{"compound": "tetragonal Ge2HfZrO6", "space_group": "P4/mmm, No. 123", "system": "same cell size and shape as Ge2HfTiO6", "method": "PBE", "mean distance to the closest neighbouring atom [angstrom]": 2.157, "average nearest-neighbor distance at the 6-coordinate Zr site [angstrom]": 2.003}
{"compound": "VMoS2Se2", "system": "sheet", "method": "PBEsol", "mean distance to the closest neighbouring atom [angstrom]": 2.390, "thickness excluding van der Waals radii [angstrom]": 3.204, "length of lattice vector a [angstrom]": 3.187, "b-axis length [angstrom]": 5.524, "average nearest-neighbor distance at the 6-coordinate Mo site [angstrom]": 2.459}
{"compound": "alpha-NaS", "space_group": "P-62m, No. 189", "system": "(0001) plane strained biaxially by +2.4%, remaining dimensions unchanged", "method": "PBE", "mean distance to the closest neighbouring atom [angstrom]": 2.551, "min. Na–1NN distance [angstrom]": 2.913, "largest Na–ligand distance in the first coordination shell [angstrom]": 3.008}
{"compound": "VWS2Se2", "space_group": "P3m1", "system": "on the lattice of NbWS2Se2", "method": "rev-vdW-DF2", "mean distance to the closest neighbouring atom [angstrom]": 2.448, "average nearest-neighbor distance at the 6-coordinate V site [angstrom]": 2.443}
{"compound": "tetragonal PbZrSr2O6", "space_group": "P4/m, No. 83", "system": "same cell size and shape as Sr2ZrSnO6", "method": "PBEsol", "mean distance to the closest neighbouring atom [angstrom]": 2.159, "average nearest-neighbor distance at the 6-coordinate Pb site [angstrom]": 2.110}
{"compound": "monoclinic ordered Cd0.25Zn0.75O", "space_group": "Pm, No. 6", "system": "+2% axial strain along [010] at fixed cross-section", "method": "PBEsol", "mean distance to the closest neighbouring atom [angstrom]": 2.003, "min. Cd–1NN distance [angstrom]": 2.163, "largest Cd–ligand distance in the first coordination shell [angstrom]": 2.219}
{"compound": "ZnTe", "system": "(110) plane strained biaxially by +1.5%, remaining dimensions unchanged", "method": "PBEsol", "mean distance to the closest neighbouring atom [angstrom]": 2.648, "min. Zn–1NN distance [angstrom]": 2.648, "largest Zn–ligand distance in the first coordination shell [angstrom]": 2.658}
{"compound": "MgCd2SeTe2", "space_group": "P3m1", "system": "-2.4% uniaxial strain along [1-100], other dimensions held", "method": "PBEsol", "mean distance to the closest neighbouring atom [angstrom]": 2.691, "largest Se–ligand distance in the first coordination shell [angstrom]": 2.632}
{"compound": "cubic MnV2Si", "space_group": "Fm-3m, No. 225", "system": "same cell size and shape as Mo2MnSi", "method": "PBEsol", "remark": "doubtful", "mean distance to the closest neighbouring atom [angstrom]": 2.598, "average nearest-neighbor distance at the 8-coordinate V site [angstrom]": 2.598}
{"compound": "FeCo2Ni", "space_group": "P2/m", "system": "on the lattice of FeCo2Pd", "method": "PBEsol", "mean distance to the closest neighbouring atom [angstrom]": 2.554, "average nearest-neighbor distance at the 12-coordinate Ni site [angstrom]": 2.565}
{"compound": "orthorhombic Zn2Mg2SeTe3", "space_group": "Fmm2, No. 42", "system": "-1.5% axial strain along [100] at fixed cross-section", "method": "r2SCAN", "mean distance to the closest neighbouring atom [angstrom]": 2.570, "min. Zn–1NN distance [angstrom]": 2.491, "largest Zn–ligand distance in the first coordination shell [angstrom]": 2.661}
{"compound": "BiPSeTe2", "system": "2D slab", "method": "PBE", "mean distance to the closest neighbouring atom [angstrom]": 2.881, "thickness excluding van der Waals radii [angstrom]": 6.878, "length of lattice vector a [angstrom]": 4.080, "average nearest-neighbor distance at the 6-coordinate P site [angstrom]": 2.791}